Calculated properties

r2SCAN+rVV10 with HSE06 band edges predicts that NdCd (111) [Pm$\bar{3}$m] on a SrMg$_{2}$N$_{2}$ (0001) [P$\bar{3}$m1] substrate (remark: this method failed a lab check: a barrier's change between two metals on one substrate; 4f levels left out) has an E$_{c}$ − E$_{F}$ at the interface of 1.13 eV and an E$_{F}$ − E$_{v}$ at the interface of 1.82 eV.

r2SCAN+rVV10 with HSE06 band edges gives carbon (0001) [P6$_{3}$/mmc] on a Ba$_{3}$Nb$_{2}$O$_{8}$ (0001) [R$\bar{3}$m] substrate (remark: this method failed a lab check: a barrier's change between two metals on one substrate) an E$_{c}$ − E$_{F}$ at the interface of 4.70 eV and an E$_{F}$ − E$_{v}$ at the interface of 1.49 eV.

r2SCAN+rVV10 with HSE06 band edges gives Ag(111) on LaInO3(100) (orthorhombic perovskite structure) an E$_{c}$ − E$_{F}$ at the interface of 1.39 eV.

r2SCAN+rVV10 with HSE06 band edges predicts that titanium nitride (100) [Fm$\bar{3}$m] on a Cu$_{2}$HgSiS$_{4}$ (010) [Pmn2$_{1}$] substrate (remark: this method failed a lab check: a barrier's change between two metals on one substrate) has an E$_{c}$ − E$_{F}$ at the interface of 0.627 eV and an E$_{F}$ − E$_{v}$ at the interface of 1.01 eV.

r2SCAN+rVV10 with HSE06 band edges predicts that Fm-3m TiN(100) on Immm CsO(011) (remark: this method failed a lab check: a barrier's change between two metals on one substrate) has an E$_{c}$ − E$_{F}$ at the interface of 2.43 eV and an E$_{F}$ − E$_{v}$ at the interface of 0.794 eV.

r2SCAN+rVV10 with HSE06 band edges predicts that monolayer GaS on Tl(0001) (remark: this method failed a lab check: a barrier's change between two contacts, against spectra) has an E$_{c}$ − E$_{F}$ at the interface of 0.314 eV and an E$_{F}$ − E$_{v}$ at the interface of 2.96 eV.

r2SCAN+rVV10 with HSE06 band edges gives Im-3m Mo(100) on R-3c Al2O3(01-12) (remark: this method failed a lab check: a barrier's change between two metals on one substrate) an E$_{c}$ − E$_{F}$ at the interface of 3.35 eV and an E$_{F}$ − E$_{v}$ at the interface of 4.84 eV.

r2SCAN+rVV10 with HSE06 band edges predicts that VNi$_{3}$ (101) [I4/mmm] on an indium arsenide (110) [F$\bar{4}$3m] substrate (remark: this method failed a lab check: a barrier's change between two metals on one substrate) has an E$_{c}$ − E$_{F}$ at the interface of -0.563 eV and an E$_{F}$ − E$_{v}$ at the interface of 0.854 eV.

r2SCAN+rVV10 with HSE06 band edges predicts that Fm-3m NiSi2(111) on R-3c AlF3(0001), fit 2 (remark: this method failed a lab check: a barrier's change between two metals on one substrate) has an E$_{c}$ − E$_{F}$ at the interface of 3.30 eV and an E$_{F}$ − E$_{v}$ at the interface of 7.45 eV.

r2SCAN with HSE06 band edges predicts that titanium digermanide deposited on cadmium selenide (0001) (remark: this method failed a lab check: a barrier's change between two contacts on one III–V crystal; this method failed a lab check: a barrier's change between two nitrides or other such compounds on Si or Ge) has an E$_{c}$ − E$_{F}$ at the interface of -0.329 eV and an E$_{F}$ − E$_{v}$ at the interface of 1.74 eV.

r2SCAN+rVV10 with HSE06 band edges gives diplatinum silicide (112) [I4/mmm] on a tungsten disulfide (0001) [P6$_{3}$/mmc] substrate (remark: this method failed a lab check: a barrier's change between two metals on one substrate) an E$_{c}$ − E$_{F}$ at the interface of 0.734 eV and an E$_{F}$ − E$_{v}$ at the interface of 0.770 eV.

r2SCAN+rVV10 with HSE06 band edges gives lanthanum monoselenide (100) [Fm$\bar{3}$m] on a barium peroxide (110) [I4/mmm] substrate, lattice match 2 (remark: this method failed a lab check: a barrier's change between two metals on one substrate) an E$_{c}$ − E$_{F}$ at the interface of 0.180 eV and an E$_{F}$ − E$_{v}$ at the interface of 3.68 eV.